cubic BiMg3 [No. 221] | DFT (r2SCAN) | shear modulus μ 13.8 GPa | Young's modulus E 37.3 GPa | Poisson's ratio ν 0.36 | theoretical density 4.88 g/cc | bulk modulus 43.0 GPa | universal elastic anisotropy index 0.48
monoclinic BaN [No. 12] | r2SCAN+rVV10 | shear modulus μ 19.2 GPa | Young's modulus E 47.8 GPa | Poisson's ratio ν 0.24 | theoretical density 5.24 g/cc | bulk modulus 26.5 GPa | universal elastic anisotropy index 1.8
HI3O8 [P21/c] | r2SCAN+rVV10 | shear modulus μ 22.7 GPa | Young's modulus E 55.5 GPa | Poisson's ratio ν 0.22 | theoretical density 5.29 g/cc | bulk modulus 31.9 GPa | universal elastic anisotropy index 0.54
orthorhombic Pd3LaGe [No. 63] | DFT (r2SCAN) | shear modulus μ 32.6 GPa | Young's modulus E 89.6 GPa | Poisson's ratio ν 0.38 | theoretical density 9.14 g/cc | bulk modulus 120 GPa | universal elastic anisotropy index 0.29
orthorhombic Au2CaSb [No. 47] | DFT (r2SCAN) | shear modulus μ 27.6 GPa | Young's modulus E 72.3 GPa | Poisson's ratio ν 0.31 | theoretical density 9.90 g/cc | bulk modulus 53.5 GPa | universal elastic anisotropy index 1.3
stannite SnBeCu2S4 | DFT (r2SCAN) | shear modulus μ 37.3 GPa | Young's modulus E 97.3 GPa | Poisson's ratio ν 0.30 | theoretical density 4.34 g/cc | bulk modulus 82.5 GPa | universal elastic anisotropy index 0.75
orthorhombic RuSr3N3 [No. 63] | DFT (r2SCAN) | shear modulus μ 44.4 GPa | Young's modulus E 112 GPa | Poisson's ratio ν 0.26 | theoretical density 5.25 g/cc | bulk modulus 78.9 GPa | universal elastic anisotropy index 0.30
tetragonal Al4RhLaGe2 [No. 123] | DFT (r2SCAN) | shear modulus μ 51.5 GPa | Young's modulus E 132 GPa | Poisson's ratio ν 0.28 | theoretical density 5.49 g/cc | bulk modulus 100 GPa | universal elastic anisotropy index 0.25
trigonal Rb2SeF6 [No. 164] | DFT (r2SCAN) | shear modulus μ 14.8 GPa | Young's modulus E 37.7 GPa | Poisson's ratio ν 0.28 | theoretical density 4.06 g/cc | bulk modulus 28.1 GPa | universal elastic anisotropy index 0.24
orthorhombic Al4PdSr [No. 51] | DFT (r2SCAN) | shear modulus μ 39.7 GPa | Young's modulus E 96.3 GPa | Poisson's ratio ν 0.21 | theoretical density 4.15 g/cc | bulk modulus 48.3 GPa | universal elastic anisotropy index 1.4
orthorhombic PdNi5 [No. 59] | DFT (r2SCAN) | shear modulus μ 91.9 GPa | Young's modulus E 240 GPa | Poisson's ratio ν 0.31 | theoretical density 9.75 g/cc | bulk modulus 208 GPa | universal elastic anisotropy index 0.64
hexagonal Ni3Mg2P [No. 194] | DFT (r2SCAN) | shear modulus μ 85.8 GPa | Young's modulus E 214 GPa | Poisson's ratio ν 0.25 | theoretical density 5.61 g/cc | bulk modulus 141 GPa | universal elastic anisotropy index 0.13
cubic La2SrO4 [No. 227] | DFT (r2SCAN) | shear modulus μ 32.5 GPa | Young's modulus E 87.6 GPa | Poisson's ratio ν 0.35 | theoretical density 5.19 g/cc | bulk modulus 94.5 GPa | universal elastic anisotropy index 0.39
orthorhombic PdScSi [No. 62] | DFT (r2SCAN) | shear modulus μ 52.2 GPa | Young's modulus E 139 GPa | Poisson's ratio ν 0.33 | theoretical density 6.01 g/cc | bulk modulus 132 GPa | universal elastic anisotropy index 1.4
tetragonal FeMnY2Si2 [No. 115] | DFT (r2SCAN) | shear modulus μ 58.3 GPa | Young's modulus E 143 GPa | Poisson's ratio ν 0.23 | theoretical density 5.10 g/cc | bulk modulus 87.1 GPa | universal elastic anisotropy index 0.48
rhombohedral AuRh3Mg4 [No. 166] | DFT (r2SCAN) | shear modulus μ 61.3 GPa | Young's modulus E 158 GPa | Poisson's ratio ν 0.28 | theoretical density 8.24 g/cc | bulk modulus 122 GPa | universal elastic anisotropy index 0.38
rhombohedral GaCu2PdSc4 [No. 166] | DFT (r2SCAN) | shear modulus μ 43.3 GPa | Young's modulus E 113 GPa | Poisson's ratio ν 0.31 | theoretical density 5.68 g/cc | bulk modulus 99.2 GPa | universal elastic anisotropy index 0.63
tetragonal BiBa4AsO [No. 107] | r2SCAN+rVV10 | shear modulus μ 20.0 GPa | Young's modulus E 50.8 GPa | Poisson's ratio ν 0.27 | theoretical density 5.74 g/cc | bulk modulus 37.4 GPa | universal elastic anisotropy index 0.09
β-cadmium diphosphide | DFT (r2SCAN) | shear modulus μ 30.0 GPa | Young's modulus E 77.5 GPa | Poisson's ratio ν 0.29 | theoretical density 4.13 g/cc | bulk modulus 62.0 GPa | universal elastic anisotropy index 0.22 [experimental value: CdP2 (tetragonal): density 4.19 g/cm³]
tetragonal PdBaF4 [No. 140] | DFT (r2SCAN) | shear modulus μ 13.8 GPa | Young's modulus E 38.6 GPa | Poisson's ratio ν 0.40 | theoretical density 5.11 g/cc | bulk modulus 61.6 GPa | universal elastic anisotropy index 1.3 [experimental value: density 5.16 g/cm³ (KBrF4 type, X-ray)]
tetragonal RhNi4Sc5 [No. 123] | DFT (r2SCAN) | shear modulus μ 52.3 GPa | Young's modulus E 137 GPa | Poisson's ratio ν 0.31 | theoretical density 5.92 g/cc | bulk modulus 123 GPa | universal elastic anisotropy index 0.00
orthorhombic Ag3Gd2CsTe5 [No. 63] | r2SCAN+rVV10 | shear modulus μ 19.3 GPa | Young's modulus E 49.6 GPa | Poisson's ratio ν 0.28 | theoretical density 6.82 g/cc | bulk modulus 37.6 GPa | universal elastic anisotropy index 0.28
tetragonal Hg2PbS2I2 [No. 127] | r2SCAN+rVV10 | shear modulus μ 12.7 GPa | Young's modulus E 33.9 GPa | Poisson's ratio ν 0.33 | theoretical density 7.25 g/cc | bulk modulus 33.3 GPa | universal elastic anisotropy index 0.57 [experimental value: Hg2PbS2I2 (tetragonal): density 7.349 g/cm³ (X-ray density)]
monoclinic C5H5NCl2 [No. 11] | r2SCAN+rVV10 | shear modulus μ 6.2 GPa | Young's modulus E 16.4 GPa | Poisson's ratio ν 0.32 | theoretical density 1.65 g/cc | bulk modulus 13.7 GPa | universal elastic anisotropy index 5.9